[HSE06] Zr6CoAs2 in P31m, trigonal, neutral V_As center, 27-atom cell, from the pure elements (remark: doubtful: it includes the strain energy of another functional's geometry): formation energy = 5.2 eV
[r2SCAN] B2 YAl (110), 10.1 Å film: work function = 3.3 eV